Computed values

the (101) tetragonal ZnPt$_2$Nb surface (P4/mmm) (outermost layer Pt, subsurface Nb and, on the other side, outermost layer Zn, subsurface Pt) was studied in r²SCAN, where its mean surface energy equals 2.18 J/m² and its mean tensile surface stress averaged over directions equals 2.7 N/m.
the (001) orthorhombic Sn$_2$TiCuS$_5$ surface (Cmc2$_1$) (outermost layer S, subsurface Sn and, on the other side, outermost layer SnS, subsurface S) was studied in r2SCAN+rVV10, where its mean surface energy equals 0.42 J/m² and its mean tensile surface stress averaged over directions equals 0.4 N/m.
Within r²SCAN, the (001) tetragonal CrPdTeO$_6$ surface (P4$_2$nm) (outermost layer half a plane of TeO$_2$, subsurface 2 O and, on the other side, outermost layer half a plane of TeO$_2$, subsurface PdO$_2$) is found to have a mean surface energy of 1.21 J/m² and a mean tensile surface stress averaged over directions of 2.2 N/m.
The (001) surface of AgCuHgSiSe4 (I-4) (ending in Ag (out of AgCu) over 2 Se and, on the other side, ending in Cu (out of AgCu) over 2 Se) was studied in r²SCAN, where its mean surface energy equals 0.26 J/m² and its mean tensile surface stress averaged over directions equals 0.3 N/m.
the (0001) rhombohedral Ir$_3$MnBa$_2$O$_{12}$ surface (R$\bar{3}$m) (outermost layer Mn, subsurface Ba and, on the other side, outermost layer Ba, subsurface 3 O) was studied in r²SCAN, where its mean surface energy equals 1.04 J/m² and its mean tensile surface stress averaged over directions equals -1.8 N/m.
the (001) tetragonal Zn$_2$AuPtMg$_2$Sc$_2$ surface (P$\bar{4}$m2) (outermost layer AuZn, subsurface ScMg and, on the other side, outermost layer ScMg, subsurface PtZn) was studied in r²SCAN, where its mean surface energy equals 1.40 J/m² and its mean tensile surface stress averaged over directions equals 1.5 N/m.
Within r²SCAN, the (11$\bar{2}$0) hexagonal Al$_3$PtSc$_3$Ge$_2$ surface (P$\bar{6}$2m) (outermost layer Al, subsurface 2 Sc and, on the other side, outermost layer 2 Al, subsurface PtGe$_2$) is found to have a mean surface energy of 1.29 J/m² and a mean tensile surface stress averaged over directions of 1.1 N/m.
Within r2SCAN+U, the (01$\bar{1}$) triclinic V$_6$Fe$_4$Cu$_3$O$_{24}$ surface (P1) (outermost layer O, subsurface half a plane of Cu$_2$O$_2$ and VO$_2$ and, on the other side, outermost layer O, subsurface half a plane of Cu$_2$O$_2$ and VO) is found to have a mean surface energy of 0.68 J/m², an empty surface states below conduction bottom of 0.18 eV and a mean tensile surface stress averaged over directions of 1.9 N/m.